Relaxed structures from a DFT study of the In vacancy at the P core of the 30° Shockley partial in InP (F-43m)

They can include metastable forms and reference structures, such as a clean host or a free molecule. Learned potentials proposed many of the starting structures, and made any amorphous part.

The defect in the dipole's cell (In287P288, charge -3), relaxed in r2SCAN:
575
Lattice="22.3452 -20.4671 0.9988 21.172 20.4671 -0.9253 0 0 16.707" pbc="T T T"
P 13.007 9.782 -0.418
In 27.555 7.237 -0.261
P 27.53 9.787 -0.258
In 15.436 10.623 -0.285
In 29.921 10.707 -0.335
P 15.47 13.187 -0.258
P 17.895 6.38 -0.24
P 25.149 6.375 -0.203
In 20.313 7.222 -0.202
P 20.291 9.778 -0.215
In 22.708 10.631 -0.206
P 22.713 13.184 -0.166
In 17.898 14.036 -0.178
In 25.129 14.047 -0.184
P 17.974 16.595 -0.084
P 25.183 16.594 -0.108
In 20.407 17.459 -0.06
In 15.813 0.414 0.019
P 13.504 -0.515 0.116
In 27.993 -2.984 0.223
In 13.403 -3.105 0.277
P 32.976 -3.746 0.358
In 11.186 -6.358 0.484
In 32.95 -6.327 0.472
P 8.765 -7.241 0.649
P 11.094 -3.894 0.799
In 35.42 -2.932 0.84
In 6.466 -3.06 0.874
P 6.417 -0.472 0.868
In 4.108 0.44 0.992
P 42.968 -0.446 1.094
In 40.578 0.417 1.16
P 4.418 2.99 1.241
P 35.621 -0.4 1.271
In 6.883 3.796 1.32
P 6.927 6.369 1.416
In 35.926 3.888 1.511
P 9.978 -0.922 1.559
P 35.967 6.436 1.551
In 9.364 7.19 1.604
P 11.876 2.877 1.696
P 33.521 3.123 1.681
P 14.24 6.363 1.748
In 31.147 7.306 1.696
P 31.13 9.84 1.727
In 11.796 10.664 1.652
In 14.27 3.79 1.826
P 28.765 6.386 1.82
In 16.66 7.213 1.837
P 16.655 9.776 1.813
In 26.329 10.656 1.835
P 19.178 2.968 1.939
P 26.427 2.966 1.947
In 28.825 3.831 1.879
P 21.527 6.372 1.893
In 23.939 7.228 1.884
P 23.917 9.781 1.877
In 19.077 10.625 1.872
P 19.097 13.184 1.913
P 26.344 13.199 1.876
In 21.519 14.04 1.931
P 31.263 -0.458 1.968
In 21.588 3.816 1.956
P 21.581 16.597 2.025
In 24.014 17.444 1.998
P 24.172 -0.447 2.097
In 12.106 0.307 2.093
In 19.321 0.413 2.12
In 26.57 0.413 2.059
In 21.945 -16.629 2.244
P 16.93 -0.436 2.168
P 19.534 -17.489 2.29
P 22.009 -14.068 2.328
In 24.428 -13.223 2.334
P 19.575 -7.24 2.348
In 21.983 -6.398 2.329
P 21.922 -3.843 2.252
P 29.231 -3.844 2.345
In 17.042 -2.996 2.29
In 24.332 -2.999 2.258
In 33.509 0.658 2.323
In 17.197 -13.19 2.39
P 24.446 -10.66 2.363
P 17.196 -10.639 2.418
In 19.601 -9.794 2.367
In 26.868 -9.818 2.408
P 26.856 -7.256 2.374
In 14.708 -6.379 2.444
In 29.277 -6.403 2.449
P 14.664 -3.835 2.401
In 31.652 -2.955 2.383
P 31.728 -10.694 2.549
In 12.362 -9.763 2.561
P 12.322 -7.237 2.604
P 34.165 -7.224 2.589
In 7.555 -6.263 2.726
In 8.004 0.326 2.739
In 36.602 -6.405 2.818
P 7.879 -3.777 2.806
P 36.663 -3.845 2.911
In 39.114 -3.015 3.01
P 2.987 -0.454 3.092
P 39.372 -0.464 3.229
In 0.61 0.421 3.154
In 36.983 0.371 3.342
P 8.142 2.886 3.382
P 37.099 2.955 3.563
In 10.579 3.701 3.715
P 10.588 6.299 3.712
In 34.77 7.282 3.655
In 32.38 3.989 3.797
P 32.343 6.513 3.787
In 13 7.2 3.816
P 13.008 9.78 3.759
In 29.928 10.698 3.822
P 15.513 2.948 3.949
P 17.884 6.362 3.937
In 27.558 7.246 3.909
P 27.53 9.793 3.912
In 15.433 10.629 3.89
P 15.459 13.194 3.92
P 30.035 2.965 3.954
In 17.931 3.798 4.01
In 25.214 3.821 4.027
P 25.153 6.376 3.969
In 20.303 7.214 3.975
P 20.29 9.772 3.961
In 22.707 10.632 3.966
P 22.724 13.188 4.008
In 17.888 14.036 4.003
In 25.143 14.059 3.963
In 30.12 0.387 4.095
P 22.812 2.964 4.051
P 17.951 16.594 4.106
P 25.216 16.612 4.066
In 20.381 17.454 4.119
P 27.73 -0.456 4.185
P 20.574 -0.445 4.191
In 15.597 0.386 4.209
In 22.964 0.411 4.175
P 23.138 -17.483 4.329
In 25.568 -16.632 4.336
In 20.698 -2.999 4.333
P 13.183 -0.473 4.323
In 18.32 -16.632 4.388
P 25.634 -14.067 4.427
In 20.798 -13.215 4.421
In 23.224 -9.808 4.447
P 23.205 -7.249 4.424
In 18.355 -6.396 4.439
P 25.561 -3.853 4.366
P 18.304 -3.844 4.364
In 13.276 -3.062 4.446
In 27.979 -2.999 4.407
P 18.389 -14.07 4.464
In 28.064 -13.227 4.493
P 20.81 -10.654 4.453
P 28.093 -10.658 4.508
In 15.988 -9.789 4.517
P 15.96 -7.246 4.507
In 25.623 -6.41 4.451
P 10.842 -3.691 4.478
P 32.991 -3.734 4.532
P 13.592 -10.65 4.609
In 30.521 -9.806 4.617
P 30.534 -7.229 4.556
In 32.954 -6.319 4.648
In 11.089 -6.211 4.658
P 8.735 -7.242 4.779
In 6.515 -3.072 4.796
P 6.772 -0.469 4.94
In 35.461 -2.974 5.011
In 4.356 0.393 5.111
In 33.595 0.651 5.121
P 42.888 -0.45 5.281
In 40.503 0.421 5.363
P 4.457 2.964 5.405
In 6.904 3.789 5.448
P 35.841 -0.476 5.475
P 6.937 6.364 5.579
In 35.952 3.896 5.668
P 35.975 6.442 5.73
In 9.368 7.19 5.769
In 11.796 10.665 5.826
P 11.831 2.865 5.901
P 33.565 3.1 5.854
P 14.228 6.345 5.929
In 31.139 7.308 5.893
P 31.124 9.842 5.902
In 14.255 3.77 6.009
In 28.813 3.833 6.021
P 28.757 6.388 5.992
In 16.652 7.203 6.012
P 16.651 9.768 5.986
In 19.074 10.619 6.045
In 26.319 10.631 6.006
P 19.183 2.965 6.11
P 26.417 2.965 6.12
In 21.592 3.812 6.13
P 21.526 6.368 6.067
In 23.939 7.22 6.057
P 23.907 9.773 6.052
P 19.1 13.179 6.085
P 26.309 13.177 6.052
In 21.521 14.04 6.099
In 24.007 17.467 6.146
P 31.469 -0.386 6.17
In 19.338 0.409 6.249
P 21.582 16.598 6.191
P 24.145 -0.452 6.288
P 16.95 -0.448 6.253
In 26.533 0.412 6.26
In 21.93 -16.626 6.421
P 21.919 -3.845 6.435
In 17.054 -3.006 6.431
In 24.328 -3.002 6.439
P 19.516 -17.486 6.467
P 22.002 -14.065 6.504
In 24.42 -13.211 6.51
P 24.446 -10.65 6.538
In 19.604 -9.795 6.547
P 19.575 -7.241 6.53
In 21.983 -6.401 6.509
P 14.67 -3.859 6.488
P 29.258 -3.821 6.518
In 12.077 0.351 6.517
In 17.204 -13.189 6.566
P 17.198 -10.639 6.601
In 26.87 -9.807 6.586
P 26.865 -7.244 6.55
In 14.727 -6.405 6.594
In 29.289 -6.385 6.624
In 31.681 -2.911 6.558
P 31.73 -10.694 6.723
In 12.368 -9.801 6.69
P 12.334 -7.268 6.666
P 34.162 -7.224 6.766
In 10.012 -3.194 6.82
In 7.546 -6.427 6.883
In 36.598 -6.408 7.008
P 7.55 -3.892 6.981
P 36.65 -3.85 7.119
In 39.093 -3 7.2
P 3.021 -0.433 7.167
In 7.703 0.387 7.175
In 0.631 0.423 7.265
P 39.313 -0.447 7.452
In 36.923 0.45 7.596
P 8.096 2.928 7.571
P 9.938 -0.698 7.722
P 37.099 3.005 7.753
In 34.76 7.287 7.832
In 10.559 3.717 7.919
In 32.364 3.906 7.945
P 10.575 6.308 7.891
P 13.006 9.781 7.935
P 32.351 6.455 7.954
In 12.994 7.201 7.994
In 29.915 10.655 8.005
P 15.548 2.962 8.123
P 29.998 2.997 8.12
P 17.894 6.378 8.113
P 25.144 6.37 8.149
In 27.552 7.224 8.09
P 20.288 9.776 8.138
P 27.517 9.774 8.091
In 15.436 10.622 8.067
In 22.705 10.627 8.143
P 15.469 13.186 8.095
In 25.122 14.036 8.146
In 30.176 0.451 8.2
P 22.809 2.961 8.231
In 17.956 3.822 8.181
In 25.215 3.816 8.207
In 20.312 7.22 8.15
P 22.707 13.182 8.187
In 17.897 14.036 8.175
P 25.142 16.589 8.237
P 27.782 -0.44 8.332
P 17.969 16.594 8.271
In 20.4 17.461 8.293
P 20.527 -0.44 8.375
In 15.84 0.418 8.364
In 22.929 0.406 8.362
P 23.144 -17.483 8.494
In 25.575 -16.633 8.485
P 18.28 -3.837 8.538
P 25.574 -3.844 8.54
In 20.683 -2.995 8.508
P 13.51 -0.501 8.464
In 18.332 -16.623 8.573
P 18.392 -14.063 8.644
P 25.635 -14.069 8.591
In 20.801 -13.211 8.601
P 20.817 -10.652 8.63
In 23.229 -9.805 8.626
P 23.213 -7.247 8.601
In 18.348 -6.393 8.616
In 25.63 -6.402 8.626
In 13.537 -3.065 8.623
In 27.993 -2.984 8.576
In 28.067 -13.236 8.658
P 28.092 -10.664 8.682
In 15.977 -9.793 8.695
P 15.946 -7.242 8.685
P 30.529 -7.233 8.733
P 32.976 -3.745 8.712
P 13.569 -10.631 8.788
In 30.518 -9.81 8.791
In 11.188 -6.569 8.826
In 32.95 -6.326 8.826
P 11.218 -4.061 8.866
P 8.739 -7.28 8.967
In 6.377 -3.026 9.065
In 35.42 -2.931 9.194
P 6.407 -0.455 9.198
In 4.078 0.447 9.33
P 42.967 -0.445 9.442
In 40.576 0.418 9.512
P 35.62 -0.399 9.625
P 4.414 2.991 9.591
In 6.875 3.806 9.645
P 6.925 6.373 9.764
In 35.926 3.887 9.865
P 35.967 6.435 9.905
P 9.978 -0.659 9.966
P 33.52 3.124 10.035
In 9.362 7.192 9.954
In 11.796 10.664 10.005
P 11.889 2.907 10.054
P 14.243 6.372 10.102
In 31.148 7.294 10.051
P 31.13 9.832 10.081
In 14.295 3.807 10.181
In 28.825 3.827 10.233
P 21.527 6.372 10.246
P 28.763 6.384 10.174
In 16.666 7.218 10.192
In 23.939 7.223 10.238
P 16.656 9.779 10.166
P 23.91 9.778 10.23
In 19.079 10.627 10.226
In 26.322 10.633 10.188
P 26.314 13.184 10.227
P 31.263 -0.457 10.322
P 19.181 2.968 10.291
P 26.426 2.965 10.3
In 21.591 3.816 10.309
P 19.098 13.186 10.267
In 21.519 14.04 10.286
P 24.171 -0.447 10.449
In 26.57 0.412 10.412
P 21.576 16.598 10.379
In 24 17.458 10.354
P 16.941 -0.436 10.519
In 12.245 0.384 10.473
In 19.334 0.415 10.471
P 19.532 -17.488 10.644
In 21.943 -16.628 10.594
P 21.923 -3.843 10.602
In 17.089 -2.993 10.64
In 24.333 -2.999 10.61
P 22.007 -14.068 10.681
In 17.198 -13.194 10.743
In 24.425 -13.221 10.685
P 24.444 -10.659 10.716
In 19.604 -9.797 10.72
P 26.855 -7.254 10.728
P 19.579 -7.242 10.7
In 21.987 -6.398 10.681
P 29.231 -3.843 10.699
In 31.651 -2.955 10.736
In 33.508 0.658 10.677
P 17.198 -10.643 10.771
In 26.866 -9.816 10.761
In 14.745 -6.408 10.792
In 29.277 -6.402 10.802
P 14.703 -3.854 10.75
P 31.727 -10.693 10.901
In 12.378 -9.817 10.917
P 34.164 -7.224 10.942
In 9.974 -3.119 10.852
P 12.355 -7.278 10.96
In 7.553 -6.432 11.071
P 7.559 -3.885 11.132
In 7.834 0.404 11.135
In 36.601 -6.405 11.171
P 36.662 -3.844 11.265
In 39.113 -3.014 11.366
P 2.978 -0.445 11.441
In 0.596 0.424 11.505
P 39.373 -0.463 11.582
In 36.983 0.372 11.695
P 8.141 2.915 11.724
P 37.099 2.955 11.917
In 34.773 7.276 12.014
In 10.6 3.709 12.09
P 10.585 6.303 12.065
P 32.343 6.514 12.145
P 13.007 9.781 12.113
In 32.38 3.989 12.153
In 13 7.202 12.173
In 15.433 10.63 12.245
In 29.935 10.675 12.186
P 15.525 2.96 12.307
P 30.035 2.966 12.309
P 17.889 6.368 12.292
P 25.155 6.378 12.324
In 20.308 7.218 12.33
In 27.56 7.245 12.265
P 20.292 9.777 12.315
P 27.53 9.795 12.27
In 22.71 10.634 12.324
P 15.459 13.196 12.273
In 25.147 14.052 12.338
In 30.12 0.388 12.449
P 22.814 2.966 12.405
In 17.945 3.806 12.366
In 25.216 3.823 12.381
P 22.727 13.191 12.363
In 17.888 14.037 12.357
P 25.207 16.611 12.416
P 27.73 -0.455 12.539
P 20.578 -0.443 12.547
In 22.968 0.413 12.529
P 17.953 16.595 12.46
In 20.383 17.456 12.48
In 15.646 0.405 12.574
P 23.134 -17.481 12.682
In 18.32 -16.632 12.742
In 25.562 -16.627 12.686
P 25.56 -3.852 12.72
P 18.314 -3.844 12.725
In 20.709 -2.997 12.688
P 13.22 -0.447 12.701
P 18.388 -14.069 12.82
P 25.631 -14.064 12.778
In 20.797 -13.214 12.775
In 28.06 -13.225 12.845
P 20.81 -10.654 12.808
In 23.224 -9.808 12.801
P 23.204 -7.248 12.779
In 18.368 -6.397 12.793
In 25.623 -6.409 12.806
In 13.457 -3.009 12.826
In 27.978 -2.998 12.761
P 28.092 -10.656 12.86
In 15.995 -9.798 12.873
P 15.973 -7.252 12.865
P 30.533 -7.229 12.91
P 32.991 -3.734 12.886
P 13.597 -10.655 12.98
In 30.52 -9.806 12.971
In 11.126 -6.347 13.031
In 32.954 -6.319 13.001
P 11.046 -3.77 13.075
P 8.737 -7.249 13.158
In 6.47 -3.014 13.288
P 6.734 -0.445 13.328
In 35.46 -2.974 13.365
In 4.304 0.409 13.48
In 33.595 0.651 13.476
P 42.887 -0.449 13.637
In 40.501 0.421 13.717
P 35.841 -0.475 13.829
P 4.449 2.972 13.757
In 6.896 3.794 13.816
P 6.936 6.367 13.928
In 35.953 3.896 14.025
P 35.976 6.442 14.091
In 9.368 7.191 14.128
P 33.565 3.1 14.209
In 11.796 10.665 14.181
P 11.847 2.886 14.258
P 14.233 6.358 14.284
P 28.759 6.393 14.348
In 31.14 7.316 14.252
P 16.654 9.775 14.34
P 31.127 9.85 14.271
In 14.266 3.785 14.371
In 28.814 3.837 14.376
P 21.53 6.372 14.422
In 16.657 7.211 14.368
In 23.942 7.224 14.413
P 23.912 9.777 14.408
In 19.078 10.624 14.401
In 26.324 10.636 14.372
P 19.103 13.183 14.438
P 26.316 13.182 14.417
P 31.469 -0.386 14.524
P 19.188 2.97 14.468
P 26.418 2.968 14.474
In 21.597 3.817 14.486
In 21.525 14.043 14.459
P 21.596 16.6 14.545
In 24.026 17.466 14.529
P 16.963 -0.442 14.622
P 24.145 -0.45 14.643
In 19.348 0.415 14.609
In 26.534 0.414 14.614
P 19.515 -17.486 14.821
In 21.93 -16.625 14.777
P 21.919 -3.843 14.794
In 17.076 -2.998 14.801
In 24.329 -3.001 14.795
P 22.002 -14.064 14.858
In 17.205 -13.188 14.922
In 24.42 -13.211 14.866
P 24.446 -10.65 14.892
In 19.604 -9.794 14.903
In 26.87 -9.809 14.941
P 19.576 -7.239 14.89
P 26.865 -7.245 14.905
In 14.739 -6.403 14.948
In 21.984 -6.399 14.865
P 14.698 -3.856 14.889
P 29.257 -3.821 14.872
In 31.68 -2.911 14.912
In 12.081 0.379 14.902
P 17.199 -10.637 14.961
In 29.289 -6.385 14.978
P 31.729 -10.694 15.076
In 12.369 -9.79 15.062
P 12.348 -7.256 15.071
P 34.162 -7.224 15.119
In 7.558 -6.424 15.292
In 36.598 -6.408 15.362
P 7.551 -3.89 15.379
In 9.992 -3.142 15.401
P 36.65 -3.85 15.472
P 3.014 -0.433 15.539
In 39.094 -3 15.554
In 0.626 0.423 15.625
In 7.689 0.408 15.573
P 39.314 -0.447 15.807
P 8.089 2.949 15.929
P 9.941 -0.612 16.047
In 36.924 0.449 15.95
P 37.101 3.004 16.108
P 10.575 6.308 16.245
In 34.758 7.296 16.19
In 10.561 3.713 16.287
In 32.365 3.909 16.299
P 32.352 6.458 16.31
In 12.993 7.202 16.352
P 15.548 2.963 16.479
P 29.999 2.999 16.473
In 17.952 3.823 16.538
In 30.176 0.452 16.554
P 22.811 2.964 16.586
In 25.216 3.821 16.562
P 20.529 -0.437 16.735
P 27.783 -0.439 16.686
In 22.929 0.409 16.718
P 23.144 -17.483 16.848
In 18.333 -16.622 16.929
In 25.575 -16.632 16.851
P 25.637 -14.068 16.945
P 18.28 -3.834 16.909
P 25.574 -3.844 16.895
In 20.681 -2.992 16.868
P 18.393 -14.063 17
In 20.801 -13.21 16.956
In 28.07 -13.242 17.017
P 20.817 -10.652 16.986
P 28.094 -10.669 17.035
In 23.23 -9.805 16.981
P 23.213 -7.247 16.956
In 18.34 -6.389 16.974
In 25.63 -6.402 16.981
In 15.972 -9.78 17.052
In 30.519 -9.812 17.146
P 15.939 -7.232 17.051
P 30.529 -7.234 17.087
P 13.567 -10.622 17.155
